- amorphous SiO2, one NO molecule, at one cell's bottleneck, in a ring of 8 Si and 8 O atoms, centred 2.04 Å from the nearest atom of the undisturbed glass, closest contact N to O 2.47 Å: PBE0-D3(BJ) on r2SCAN+rVV10 geometries (remark: not checked against measurements; a learned potential made the glass; the search can miss sites where the gas takes an electron or reacts) permeation barrier (highest point on the lowest-barrier path through the glass, relative to the free gas) 0.72 eV, migration energy E$_{m}$ (deepest site to the peak of the lowest-barrier path across the glass) 1.05 eV